Computed values

DFT (r2SCAN) predicts that a Ga atom (bonded to 4 O; 3.37 Å from the defect) at interstitial H (charge +1; as a hydroxyl; nearest metals Ga at 2.3 Å, Ga at 2.4 Å, Ga at 2.5 Å, Ga at 2.6 Å and Ga at 3.4 Å) in amorphous Ga-Zn-O with Ga:Zn = 5:1 (remark: not checked against measurements; a learned potential made the glass; includes a lasting rearrangement of the glass; without the cell's charged background, about 0.2 eV higher per unit of positive charge; with the core hole its sign may differ) has an initial-state Ga 1s binding-energy shift (relative to its element's mean in the defect-free film) of -0.01 eV and an initial-state Ga 1s binding-energy shift (relative to the same atom without the defect) of -0.07 eV.
r2SCAN molecular dynamics predicts that the recoil ejection of S from the surface of S/Mo(110) at a coverage of 4.8 atoms/nm² (S knocked outward at 0° to the surface normal, no atom higher, 3 S-Mo bonds to the substrate, 0.84 nm² supercell at 0 K) (remark: this method missed its lab check on differences between elements' cohesive energies) has a threshold recoil energy of 6.13 eV and a ratio of the threshold recoil energy to the frozen-atom removal energy of 1.05.
r2SCAN+rVV10 predicts that the band of the Hf-N stretch of N bonded to two C and Hf (3 modes per cell) at the reacting site after the step O-H* + Hf(NEtMe)4 → O-Hf(NEtMe)3* + HNEtMe on silicon (100)-(2×1) surface with one OH group and one hydrogen atom per dimer and the groups lined up on one side of the row (in-plane cell area of 1.2 nm²) (remark: not checked against measurements; the product may have lower forms) has an infrared intensity (per cell, field normal to the surface) of 2.6 km/mol.
rev-vdW-DF2 predicts that an ordered monolayer of the thiol C4H10S (R-SH → RS* + H*, R = butyl, H* on a surface anion) on adsorbate-free monoclinic ZrO2(001) surface (2-molecule cell, 2.48 molecules/nm²) has a number of gauche bonds in the tails of 0 per cell, a mean number of bonds to the surface of 2 per molecule and a mean bond length from the molecule's S to the surface's Zr of 2.74 Å.